crystal, space group, system, measured, method, remark, result
Ba2Ca2Cd2AsPBi2, Cm, -, -, GGA-PBEsol, -, formation energy -0.86 eV/atom
Cr3Pb2As2O2, I-4m2, -3% biaxial strain in the (001) plane, -, r²SCAN, doubtful: it relaxed to a cell whose proportions differ from the given one's by over 8%, volume per atom 17.2 Å^3/atom
zinc germanate (Zn2GeO4), R-3, -2% uniaxial strain along [0001], unstrained Zn2GeO4 (R-3): band gap = 4.68 eV, r²SCAN+D3(BJ), -, calculated band-gap energy 2.77 eV
MgCdZnSnS4, I-4, -, -, HSE, -, calculated band-gap energy 1.66 eV
Al3Ga4SbAs6, R3m, -, -, HSE, -, volume per atom 23.8 Å^3/atom
WVTa4, C2/m, +1.5% shear strain between [010] and [001], -, DFT-LDA, -, DOS near E_F (about ±0.2 eV) 1.240 states/eV per atom
NbTiC2, P4/mmm, -, -, PBEsol+SOC, -, DOS near E_F (about ±0.2 eV) 0.330 states/eV per atom; Fermi velocity averaged over the Fermi surface 6.238 10⁵ m/s
NbLa3O7, Cmcm, -, -, GGA-PBEsol, -, calculated E_g^dir 3.033 eV
CH7N7O4, Pc, "+3.6% biaxial strain in the (001) plane, other dimensions held", -, r²SCAN+D3(BJ), -, avg. NN distance r_NN 1.117 Å; shortest center-to-vertex distance in the H coordination polyhedron 1.007 Å; d_max from H to its first coordination shell 1.017 Å
CrLi2NaO4, I-42m, at 2.5 GPa, -, GGA-PBEsol, -, DOS near E_F (about ±0.2 eV) 0.508 states/eV per atom; spin polarisation in the vicinity of the Fermi level 100 %; maximum local spin moment 0.905 Bohr magnetons
LaAg3As2, P-3m1, -, -, PET-MAD-S 1.6 (machine-learned potential), without LO-TO splitting, highest Γ-point phonon frequency 158 cm⁻¹
TaRbCl6, C2/m, -, "TaRbCl6 (phase not stated): formation enthalpy = -1363.9 kJ/mol, or -1.767 eV/atom (single crystal, 298 K)", vdW-DF-C09, -, formation energy -1.85 eV/atom
ZnCdSe2, Amm2, -, -, r²SCAN, -, optical reflectivity at a wavelength of 589 nm 29.11 %; refractive index n (λ = 589 nm) 3.321; extinction coefficient at 589 nm 0.264; refractive index n (λ = 193 nm) 2.134; extinction coefficient at 193 nm 1.652
Ti2Nb3Ta2, R-3m, -, -, rVV10, -, B_0 158 GPa
La2MnRu3As4, P-4m2, -, -, SOGGA, -, magnetization M 0.30 μ_B/atom
GaNi3, I4/mmm, -, -, GGA-PBEsol, -, C13 189.9 GPa; C33 243.3 GPa; C44 126.4 GPa; VRH Poisson's ratio 0.337; longitudinal sound speed in the polycrystalline material 5.757 km/s; transverse elastic wave velocity in the polycrystal 2.854 km/s